CdP4 (space group P41212) | r²SCAN | formation energy: -0.1 eV per atom
NaCuSe (space group P4/nmm), +2.4% uniaxial strain along [110] | RPBE | calculated minimum direct energy gap: 0.158 eV
Ba2MnFeO6 (space group P4/mmm) | GGA-PBE | DOS near EF (about ±0.2 eV): 0.297 states/eV per atom | spin polarization around the Fermi energy: 59.40 % | highest spin moment of any atom: 2.986 μB
HfWO4 (space group Pc) | SevenNet-0 (machine-learned potential) | bulk modulus: 153 GPa
Ga2Se3 (space group R-3c), at 0.5 GPa | GGA-PBEsol | unit cell dimension a: 6.471 angstrom | cell parameter along the c axis: 17.48 angstrom | calculated density: 5.915 g/cm^3 | avg. NN distance rNN: 2.520 angstrom | shortest Ga–neighbor distance in the first coordination shell: 2.520 angstrom | longest Ga–neighbour distance in the first coordination sphere: 2.664 angstrom
Si7C3 (space group R3m) | BLYP (remark: without LO-TO splitting) | top zone-centre optical mode: 738 1/cm
Ge7C (space group P3m1) | PET-OMat-S (machine-learned potential) | elastic stiffness coefficient c44: 40.56 GPa
SrHfRu2Ge2 (space group Pmn21), -1% uniaxial strain along [010] | GGA-PBE | volume per atom: 19 Å3/atom
ordered Mo0.5W0.5O2 (space group P-6m2) | rev-vdW-DF2 | me*: 0.65 m₀
Ag2CuO2 (space group R-3m) | GGA-PBE | DOS near EF (about ±0.2 eV): 0.797 states/eV per atom
gamma′-AlNi3 (space group Pm-3m) | GGA-PBEsol | volume per atom: 11 Å3/atom
PtPdSi (space group F-43m) | PET-MAD-S 1.6 (machine-learned potential) | shear modulus (VRH average): 53.74 GPa | modulus of elasticity (Hill average): 146.3 GPa | elastic stiffness coefficient c11: 242.5 GPa | elastic stiffness coefficient c12: 141.7 GPa | elastic stiffness coefficient c44: 56.09 GPa
InScO3 (space group P63/mmc) | LDA | volume per atom: 12 Å3/atom
1T-LiTiS2 | LDA | DOS near EF (about ±0.2 eV): 0.468 states/eV per atom | Fermi velocity averaged over the Fermi surface: 4.045 10⁵ m/s
Fe3CoS2Se2 (space group Pm), -2% uniaxial strain along [100] | GGA-PBEsol | longest Co–neighbour distance in the first coordination sphere: 2.562 angstrom | mean ε_trans: 0.563 %
NbWMo2Se8 (space group P3m1) | rev-vdW-DF2 | DOS near EF (about ±0.4 eV): 0.220 states/eV per atom
Na7MnAs4 (space group P-42m), at 1 GPa | GGA-PBE | total magnetic moment per atom: 0.2 μB per atom
ordered In0.5Ga0.5P (space group P3m1) | GGA-PBE | unit cell dimension a: 4.053 angstrom | cell parameter along the c axis: 19.93 angstrom | calculated density: 4.332 g/cm^3 | avg. NN distance rNN: 2.449 angstrom
HfPbCSn (space group P3m1) | r²SCAN | formation energy: 0.7 eV per atom
SnGeSi6 (space group R3m), at 2 GPa | GW (G0W0@PBE) | calculated minimum direct energy gap: 0.554 eV
In2GaAlS6 (space group P-6m2) | GGA-PBEsol | Debye temperature (elastic): 327.1 K
fluorite TiO2 | vdW-DF-cx | formation energy: -3.1 eV per atom; vs experiment: TiO2 (rutile, P42/mnm): formation enthalpy = -944 kJ/mol (298 K)
Ag2ClF (space group P4/mmm) | r²SCAN+rVV10 | volume per atom: 18 Å3/atom
Ga4AlNAs4 (space group R3m) | SevenNet-0 (machine-learned potential) (remark: without LO-TO splitting) | top zone-centre optical mode: 550 1/cm
Ga2AlN3 (space group Immm), +0.5% uniaxial strain along [001] | r²SCAN | longest N–neighbour distance in the first coordination sphere: 2.128 angstrom | mean ε_trans: -0.097 %
Zr6CN5 (space group C2/m) | GGA-PBE | DOS near EF (about ±0.4 eV): 0.299 states/eV per atom
ordered Hf0.75Zr0.25O2 (space group I-42m), +2% uniaxial strain along [001], other dimensions held | GGA-PBEsol | direction-averaged hole mass mh (harmonic mean): 1.206 m₀ | energy relative to the unstrained structure: 3.789 meV atom⁻¹ | σ_uniaxial (tensile > 0): 5.902 GPa
CaTiO3 (space group P4mm), on the lattice of PbTiO3 | MACE-MPA-0+D3(BJ) (machine-learned potential) (remark: without LO-TO splitting) | top zone-centre optical mode: 723 1/cm
ordered Zr0.5Ti0.5O2 (space group Cmmm), -0.75% uniaxial strain along [001] | GGA-PBE | wavenumber of the lowest-lying optical phonon at the Brillouin zone centre (negative if imaginary): -197.3 1/cm
Sr2HfMnO6 (space group P4/mmm), started as P4/mmm | GGA-PBEsol (remark: not the ground state) | unit cell dimension a: 4.005 angstrom | cell parameter along the c axis: 7.821 angstrom | calculated density: 6.682 g/cm^3 | avg. NN distance rNN: 2.093 angstrom | minimum Mn–neighbor distance d_min: 1.837 angstrom
ordered Ge0.75Si0.25 (space group C2/m) | GGA-PBEsol | wavenumber of the lowest-lying optical phonon at the Brillouin zone centre (negative if imaginary): 79.27 1/cm
CdZn4S5 (space group R3m), -2.4% biaxial strain in the (0001) plane | Stillinger-Weber (force field) | energy relative to the unstrained structure: 8.330 meV atom⁻¹ | average in-plane stress (tensile positive): -2.667 GPa